{"compound": "amorphous InGaZnO4 with 6.9 OH groups/nm²", "system": "surface Ga atom (bonded to 4 O, and to N of the adsorbate; 2.3 Å below the adsorbate-free surface's top heavy atom) beside intact adsorbed NH3, adsorbed at a surface density of 0.86 × 10¹⁴ per cm²", "method": "r2SCAN ΔSCF on r2SCAN+rVV10 geometries", "remark": "its lab check passed, but had no case like this; one small patch, and a learned potential made the glass; the surface is metastable, as it has a lower form", "Ga 2p3/2 CLS relative to the substrate component [eV]": 0.51, "initial-state contribution to the Ga 2p3/2 core-level shift relative to the substrate peak [eV]": 0.26, "ΔBE_final(Ga 2p3/2) vs. substrate peak [eV]": 0.25}